r²SCAN run on Li2PtO3 (C2/m), (10-1) surface finished: specific surface energy = 1.40 J/m^2